Calculated properties

transition-state theory on optB88-vdW//r²SCAN+rVV10 gives the reaction O-H* + HfCl4 → O-HfCl3* + HCl at a full inhibitor layer of bis(dimethylamino)dimethylsilane (bound by SiMe2(NMe2)2 + H* → SiC4H12N* + C2H7N; 2.0 per nm²), less one molecule per cell, on β-Si3N4(0001) with 6.0 OH/nm² and 6.0 NH/nm² (1.50 nm² cell, gas at 10 Pa) (remark: not checked against measurements; from a constrained structure, not a true saddle; the slab has a lower form; with estimated vibrations) a log10 of net reaction events per site per second at 150 °C, disregarding competing reactions of -4.1, a log10 of net reaction events per site per second at 250 °C, disregarding competing reactions of -0.9 and a log10 of net reaction events per site per second at 350 °C, disregarding competing reactions of 1.1.

transition-state theory on HSE06-D3(BJ)//r²SCAN+rVV10 gives the reaction Ru(chd)(CO)3 → Ru(chd)(CO)2* + CO (Ru(chd)(CO)3 = tricarbonyl(1,3-cyclohexadiene)ruthenium) on amorphous TiO2 with 4.1 OH/nm² (1.46 nm² cell, gas at 10 Pa) (remark: r2SCAN+rVV10 missed its lab check on sticking probabilities; a lower path may exist; one patch of a glass that a learned potential made) a log10 of net reaction events per site per second at 150 °C, disregarding competing reactions of -10.5, a log10 of net reaction events per site per second at 250 °C, disregarding competing reactions of -8.7, a log10 of net reaction events per site per second at 350 °C, disregarding competing reactions of -7.4 and a log10 of net reaction events per site per second at 450 °C, disregarding competing reactions of -6.5.